Calculations on Cl2F2Tc (Immm) with r2SCAN+rVV10 shifted to the HSE06 gap yield a theoretical absorption onset relative to the band gap of 0.28 eV, an absorption threshold for vertical transitions at α = 10 μm⁻¹ of 3.59 eV, an absorption coefficient at 589 nm from direct transitions of 0.00 per μm and a limiting efficiency of a 0.5-micrometre-thick solar cell based on the direct absorption spectrum of 6.6 %. With r2SCAN+rVV10, we obtain for C11H13FO4 (C2) a fluorine electric field gradient (Vzz) of 27.2 ×10²¹ V/m² and a ηQ(F) of 0.17. With r²SCAN, we obtain for Ga2LaNiPd (P4/nmm) an imaginary part of the interband dielectric function at 0.5 eV of 98, an imaginary part of the interband dielectric function at 0.75 eV of 60, an imaginary part of the interband dielectric function at 1 eV of 35, an imaginary part of the interband dielectric function at 1.25 eV of 23, an imaginary part of the interband dielectric function at 1.5 eV of 15 and an imaginary part of the interband dielectric function at 2 eV of 15. Calculations on In9Pd4Sc11 (Cmmm) with r²SCAN yield a saturation magnetic polarisation Js of 0.016 T and a spin polarization ratio at the Fermi level of -2 %. With r²SCAN, we obtain for Mg2ScO2(PO4) (C2/c) a Bader partial charge averaged over Mg sites of 1.76 e, a Bader partial charge averaged over Sc sites of 2.13 e, a Bader partial charge averaged over P sites of 3.90 e and a Bader partial charge averaged over O sites of -1.59 e. Calculations on Ho3WB7 (Cmcm) with r²SCAN (remark: 4f levels left out) yield a theoretical bandgap energy of 0.0 eV. With HSE, we obtain for DyLiSn (P6_3mc) (remark: 4f levels left out) a theoretical bandgap energy of 0.0 eV. With r²SCAN, we obtain for IrNbPtRu (Pmmm) (remark: metallic, and in good metals electrons carry most of the heat) a B/G of 1.61, a speed of longitudinal sound waves of 5.88 km s⁻¹, a shear wave velocity of 3.42 km s⁻¹, a Debye velocity of 3.80 km s⁻¹, a T_Debye of 460 K and a theoretical minimum κL of 1.2 W/(m·K). With r2SCAN+U, we obtain for Ba2Cr7O14 (R-3m) a plasma frequency of 0.28 eV, an RMS Fermi velocity of 0.64 ×10⁵ m/s, a resistivity–mean free path product (ρλ) of 414 ×10⁻¹⁶ Ω m², a ħω_p,min of 0.04 eV, a largest intraband plasma frequency of 0.34 eV and an electrical resistivity times electron mean free path (ρ·λ) for transport along the best axis of 278 ×10⁻¹⁶ Ω m². With r²SCAN, we obtain for BGe3Hf5 (P6_3/mcm) a modulus of the boron nuclear quadrupole coupling e²Qq/h of 0.720 MHz and a highest NQR transition frequency for B of 0.360 MHz. Calculations on MnRh2Sc (Fm-3m) with r²SCAN yield an imaginary part of the interband dielectric function at 0.5 eV of 26, an imaginary part of the interband dielectric function at 0.75 eV of 26, an imaginary part of the interband dielectric function at 1 eV of 30, an imaginary part of the interband dielectric function at 1.25 eV of 32, an imaginary part of the interband dielectric function at 1.5 eV of 32 and an imaginary part of the interband dielectric function at 2 eV of 21. Calculations on Co2GeLaP (I4mm) with r²SCAN yield a reflectance at a wavelength of 450 nm of 43 %, a reflectance at a wavelength of 550 nm of 38 %, a reflectance at a wavelength of 633 nm of 45 % and a reflectance at a wavelength of 650 nm of 46 %.